{"compound": "MgPt3Rh", "space_group": "#63", "method": "r2SCAN", "absorption of a small sphere in water (400 to 700 nm) [μm²/μm³]": 11, "absorption of a small sphere in water (700 to 1350 nm) [μm²/μm³]": 3.1}
{"compound": "AlBa2MgPd2", "space_group": "#72", "method": "r2SCAN+rVV10", "electrons per atom (filled shells, Ba 5p)": 6.0, "band centre from the Fermi level (filled shells, Ba 5p) [eV]": -14.12, "electrons per atom (filled shells, Pd 4d)": 9.6, "band centre from the Fermi level (filled shells, Pd 4d) [eV]": -3.30, "electrons per atom (filled shells, Al 3p)": 2.4, "band centre from the Fermi level (filled shells, Al 3p) [eV]": -2.98}
{"compound": "B2EuH14N2", "space_group": "#60", "method": "r2SCAN+rVV10", "other spins edge below the valence band top [eV]": 4.70, "other spins edge above the conduction band bottom [eV]": 0.11}
{"compound": "Ba2Pa2O7", "space_group": "Imma", "method": "r2SCAN", "energy of formation [eV/atom]": -3.69}
{"compound": "AgNNi3", "space_group": "#221", "method": "r2SCAN", "shear modulus [GPa]": 75.4, "Young's modulus [GPa]": 202, "Poisson ratio": 0.34, "density [g/cm³]": 9.07, "hydrostatic bulk modulus [GPa]": 207, "universal anisotropy index": 0.12}
{"compound": "BiGaNi2Ti2", "space_group": "#122", "method": "r2SCAN", "electron density of states mass [m_e]": 1.2, "effective density of conduction states at 300 K [per cm³]": 3.5e+19, "distance to the next conduction band [eV]": 0.00, "hole mass [m_e]": 1.4, "hole density of states mass [m_e]": 4.4, "effective density of valence states at 300 K [per cm³]": 2.3e+20}
{"compound": "potassium calcium niobate (KCa2Nb3O10)", "space_group": "#11", "method": "r2SCAN", "energy of formation [eV/atom]": -3.06}
{"compound": "La12Ni6Si", "space_group": "Im-3", "method": "r2SCAN", "electrons per atom (filled shells, Si 3p)": 3.0, "band centre from the Fermi level (filled shells, Si 3p) [eV]": -1.78}
{"compound": "Y2AgIn2", "space_group": "P4/mbm", "method": "r2SCAN", "plasma frequency [eV]": 3.40, "rms Fermi velocity [×10⁵ m/s]": 4.21, "resistivity times mean free path [×10⁻¹⁶ Ω m²]": 19.4, "lowest plasma frequency [eV]": 3.25, "highest plasma frequency [eV]": 3.47, "resistivity times mean free path along best axis [×10⁻¹⁶ Ω m²]": 19.0}
{"compound": "Y8AuGe3Te4", "space_group": "R-3m", "method": "r2SCAN+rVV10", "absorption of a small sphere in water (400 to 700 nm) [μm²/μm³]": 14, "absorption of a small sphere in water (700 to 1350 nm) [μm²/μm³]": 7.8}
{"compound": "NbO6Ra2V", "space_group": "#139", "method": "HSE06", "calculated band gap [eV]": 1.87}
{"compound": "LaAl2CmO6", "space_group": "Imm2", "method": "r2SCAN", "effective density of valence states at 300 K [per cm³]": 2.2e+19, "distance to the next valence band of its spin [eV]": 0.12, "distance to the valence top of the other spin [eV]": 0.70}